First-principles data

compound & symmetry & theory & heat of formation [eV/atom] \\
\hline
Ba$_{2}$LuInS$_{5}$ & #36 & r²SCAN+rVV10 & -2.03 \\
C$_{22}$H$_{16}$O$_{2}$ & #7 & r²SCAN+rVV10 & -0.08 \\